Calculated properties

RPBE//r²SCAN+rVV10 run on Ir(111) with 3.9×10¹⁴ Br/cm² on its terrace, etch step *IrBr2 + *Br → IrBr3(g) (the Ir is an adatom, and takes Br from the terrace), surface unit cell of 1.02 nm² (remark: not checked against measurements; a higher saddle may lie on the way; its electronic state is in doubt; the open-shell product is less sure; the saddle may be that of another motion) finished: highest overall barrier between any state and a later state, with the desorption step counted = 2.65 eV